First-principles data

α-cristobalite SiO2(101) with 4.9 single silanols per nm², band of the Si-O stretch of OH bonded to Hf and Si (one mode per cell) at the reacting site before the step O-HfCl(OH)2* + H2O → O-Hf(OH)3* + HCl (earlier: HfCl4 binds at O-H and loses Cl as HCl, then H2O replaces the grafted group's Cl with OH, releasing HCl (twice)), 1.6 nm² cell | PBEsol | mean bond length ⟨r⟩ of the stretching bonds 1.684 Å
β-trisilicon tetranitride, K dopant on a Si site, K relaxed into a vacancy–K_i-like complex with q = -3, phonon–electron scattering omitted, directional avg. | HSE06 (partly with r2SCAN force constants) + T-matrix and Boltzmann transport (remark: the same calculation in r2SCAN missed its lab check on dopants that give free carriers; the defect's scattering is probably a little low; this method makes the pure crystal's conductivity far too high; rough, as a distortion around the defect is nearly unstable) | κ_lat(300 K) at a defect concentration of 1×10¹⁷ cm⁻³ 204 W m-1 K-1 | lattice component of the thermal conductivity at 300 K with 1 × 10¹⁸ defects per cm³ 198 W m-1 K-1 | lattice heat conductivity for 1 × 10¹⁹ defects per cubic centimeter at 300 K 161 W m-1 K-1 | phonon thermal conductivity at 300 K and a defect density of 1 × 10²⁰ cm⁻³ 76.6 W m-1 K-1
amorphous 2:1:3 indium-gallium-zinc oxide, O atom (bonded to 1 In, 1 Ga and 3 Zn at 1.88 to 2.38 Å), quenched sample no. 7, free of defects | r2SCAN (remark: such values missed their lab check; a learned potential made the glass) | oxygen-17 quadrupolar coupling C_Q -1.07 MHz | asymmetry parameter of the nuclear quadrupole interaction 0.20
fluorite cerium(IV) oxide, Rh dopant on a Ce site, atoms exchanged with reservoirs of the pure elements | HSE06 (remark: an unsure finite-size correction; a hybrid suits this metal reservoir poorly; not checked against measurements) | charge-state +7 formation energy (EF at the VB maximum) 2.81 eV
alpha-Al2O3 [R-3c], Cl on O's site next to Zn on Al's site, charge +1, spin 1/2, about C1 symmetry, nucleus: Zn with 3 O at 1.84 to 1.90 Å and 1 Cl at 2.41 Å, part of the defect, 2.77 Å from the atom with the most spin | DD-PBE0 on HSE06 geometries (remark: the isotropic part lacks core polarization) | ⁶⁷Zn Fermi contact parameter a -3.13 MHz | axial hyperfine parameter b(⁶⁷Zn) (where A∥ = a + 2b) 0.55 MHz
dissociative electron attachment to gas-phase SeCl(NiPr2) yielding Cl⁻ and Se(NiPr2) | CCSD(T)//ωB97X-D3(BJ) (remark: not checked against measurements) | thermochemical threshold Eth(0 K) -1.03 eV
gas-phase dissociative electron attachment e⁻ + YCl2(NHtBu) → YCl2 + NHtBu⁻ | r2SCAN-D4//ωB97X-D3(BJ) (remark: not checked against measurements) | thermochemical threshold Eth(0 K) 3.31 eV
clean rutile SnO2(110), Si atom (in C3H9Si; bonded to 3 C, and to O of the surface) of reacted SiMe3Cl (split into C3H9Si (on O) and Cl (on Sn)), at a coverage of 0.78/nm² | PBEsol ΔSCF on r2SCAN+rVV10 geometries (remark: not checked against measurements; other products may be lower) | Si 2p3/2 photoelectron line shift in binding energy, with Si coordinated to 3 C and one Cl in TMCS vapor set to zero -0.39 eV
c-elemental silicon, Au on a lattice site next to the Na interstitial, charge +1, spin 1/2, about Cs symmetry, nucleus: Si with 4 Si at 2.35 to 2.36 Å, 3.77 Å from the atom with the most spin, mean of 2 alike | r2SCAN on HSE06 geometries (remark: the ground state is unsure) | Voronoi atomic spin population ρ 0.032 electrons
beta-Ga2O3 [C2/m], interstitial C, charge +1, spin 1/2, about C1 symmetry, nucleus: Ga with 6 O at 1.91 to 2.10 Å, 2.76 Å from the atom with the most spin | HSE06 (remark: this charge is never the stable one; the isotropic part lacks core polarization) | ⁶⁹Ga isotropic hyperfine coupling 82.8 MHz | anisotropic part (A∥ − a_iso)/2 of the ⁶⁹Ga hyperfine interaction 2.20 MHz
wurtzite AlN [P63mc], Be on Al's site next to Hf on Al's site, charge -1, spin 1/2, about C1 symmetry, nucleus: Hf with 5 N at 2.00 to 2.74 Å, part of the defect and with the most spin | r2SCAN on HSE06 geometries | Voronoi atomic spin population ρ 0.374 electrons
bare (-111) surface of monoclinic HfO2, C atom (in C4H12NSi; bonded to 2 H, N and C; one of 2 alike) of the adsorbed product of the step SiH2(NEt2)2 → SiH2(NEt2)* + NEt2*, at a coverage of 0.76/nm² | PBEsol ΔSCF on r2SCAN+rVV10 geometries (remark: its lab check passed, but had no case like this; the product may have lower forms) | C 1s binding energy (referenced to the vacuum level of the adsorbate-free surface, calibrated to one measured line) 291.21 eV